Computed values

PET-MAD-S 1.6 (machine-learned potential) gives cubic NbP (F-43m, No. 216) an energy relative to the I41md structure of 925.3 meV/atom. PW91 gives hexagonal TaAs (P63/mmc, No. 194) (remark: doubtful: it includes the strain energy of another functional's geometry) an energy relative to the I41md structure of 82.80 meV/atom.